First-principles data

compound, space group, system, theory, remark, result
Ni2Al3, P-3m1, "free-standing 0.4 nm thick (11-20) film, 2 atomic layers, 300 K, current along [0001]", PBEsol on rescaled r²SCAN geometries, not checked against measurements, ballistic conductance per width (Fermi level shifted by -0.2 eV) 6.21 G₀/nm; ballistic conductance per width (Fermi level shifted by -0.1 eV) 6.31 G₀/nm; ballistic conductance per width (Fermi level shifted by +0.1 eV) 5.26 G₀/nm; ballistic conductance per width (Fermi level shifted by +0.2 eV) 4.92 G₀/nm
H2O2(ads) → 2 OH(ads) on Mo(110) with 10.7 preadsorbed O atoms per nm², -, surface cell area 1.12 nm², r²SCAN+rVV10//rev-vdW-DF2, not checked against measurements; an adsorbed state may be short-lived; the layer has a lower arrangement that the search missed, reaction energy (each species adsorbed separately) -5.52 eV
monoclinic HfO2, -, "N_O–Sc_Hf pair, charge -1, spin 1/2, on the O site with 4 Hf at a mean 2.20 Å, about C1 symmetry, nucleus: Sc with 6 O at 2.02 to 2.24 Å and 1 N at 2.53 Å, part of the defect, 2.53 Å from the atom with the most spin", r²SCAN on HSE06 geometries, not checked against measurements; this charge is never the stable one, quadrupole coupling eQVzz/h of ⁴⁵Sc -12.2 MHz
ZnO (P63mc) with Ta on 6.25% of the Zn sites (2.6×10²¹ cm⁻³), -, "periodic array of neutral dopants, at the undoped r2SCAN lattice, site symmetry 1, no spin-orbit coupling", TASK on r²SCAN geometries, "not checked against measurements; the host is distorted throughout the cell; another form is close in energy, and other methods may prefer it; its carriers are neither clearly free nor bound", shift of the valence band edge on doping (aligned at the host's cores) -0.031 eV; spectral weight kept by the valence band edge 52 %; share of the valence band edge on Ta 0.1 %
Si, "Fd-3m, cubic", "substitutional Se on the Si site at the interstitial-type Frank partial dislocation, Burgers vector 1/3⟨111⟩, line along ⟨110⟩, fault plane (111), core structure: 5/7 ring, with every atom fourfold, one defect per 15.4 Å of line", HSE06 on r²SCAN geometries, the same calculation in r2SCAN missed its lab check, "binding energy to the dislocation (positive if they attract, Fermi level at mid-gap, charge 0 at the core and +1 in the bulk) 1.35 eV; binding energy to the dislocation (positive if they attract, charge +2) 0.75 eV; binding energy to the dislocation (positive if they attract, charge +1) 1.08 eV; binding energy to the dislocation (positive if they attract, charge 0) 1.70 eV"
Mo diffusion along a Σ9 symmetric tilt grain boundary in bcc W with (114) boundary plane and [1-10] tilt axis, -, -, PBEsol, the same calculation in r2SCAN missed its lab check, migration barrier of the pair of substitutional Mo and a vacancy on W sites (along [1-10]) 1.89 eV; migration barrier of the pair of substitutional Mo and a vacancy on W sites (along [22-1]) 1.89 eV; migration barrier of the Mo interstitial or interstitialcy (along [1-10]) 0.91 eV; migration barrier of the Mo interstitial or interstitialcy (along [22-1]) 1.52 eV
the gas-phase oxidative addition Ir(acac)(CO)2 + GeH4 → IrH(GeH3)(acac)(CO)2, -, acac: acetylacetonate, ωB97X-D3(BJ), -, Hirshfeld charge on the Ir in the product 0.13 e
gaseous Bi(vinyl)3, -, name: trivinylbismuth, binary-encounter-Bethe (BEB) theory on Hartree-Fock orbitals with an ωB97M-V threshold, this method missed its lab check, peak total electron-impact ionization cross section 19.6 Å²
the reaction Ir(Me-amd)(CO)2* → Ir(CO)2* + Me-amd* on Ir(111) precovered with 23.0 B per nm², -, "1.61 nm² cell, Me-amd: N,N'-dimethylacetamidinate", rev-vdW-DF2, "this method missed its lab check on clean surfaces' barriers; the layer has a lower arrangement that the search missed; the barrier may be far too high, as the path may not begin at the reactant's lowest pose; the search may have missed a lower arrangement of the layer; DFT didn't follow the whole path", activation barrier from the adsorbed reactant 1.15 eV; energy of the transition state relative to the gas-phase reactant -2.00 eV
amorphous indium-gallium oxide (3:1 In:Ga), -, "In atom (bonded to 6 O; 3.86 Å from the defect) at an O vacancy with one H 2.3 Å away (charge -1; as H on metal; the missing O was bonded to 3 In; the metals nearest to the vacant site are In at 1.3 Å, In at 2.0 Å, In at 2.5 Å, In at 3.7 Å and In at 3.8 Å)", r2SCAN, "such values missed their lab check, which had only other elements; a learned potential made the glass; the structure isn't a minimum in HSE06; it may ionize in a larger cell; metals trap two of the electrons, and in HSE06 such forms are almost never as stable as charge +1", quadrupole coupling C_Q of ¹¹⁵In 134 MHz; field-gradient asymmetry η 0.51
hydrolysis of GeH(SiH3)(OH)–SiH3 (a cluster mimicking SiGe) at the Ge–Si bond promoted by NH3(aq), -, "3 additional explicit H₂O, etchant at 1 mol L⁻¹, associative reaction path", LC-ωPBE-D3(BJ)/SMD//B3LYP-D4, this method missed its lab check; the change with temperature is unreliable; ωB97M-V's barriers for Ge and SiGe are far above those from measured etch rates, "log10 of the Eyring rate per bond in s⁻¹ (80 °C, 1 mol/L of etchant) -8.3"
baddeleyite (ZrO2), -, "Se_O center, charge -1, spin 1/2, on the O site with 3 Zr at a mean 2.09 Å, about C1 symmetry, nucleus: Zr with 6 O at 2.14 to 2.27 Å and 1 Se at 2.49 Å, with the most spin", HSE06, "hardly checked against measurements for such a metal; much of the isotropic part may be the PAW potential's error; the isotropic part is numerically unsure by about 3 MHz; the orbital term is left out, and may be large; the isotropic part lacks core polarization", isotropic ⁹¹Zr hyperfine coupling a 58.3 MHz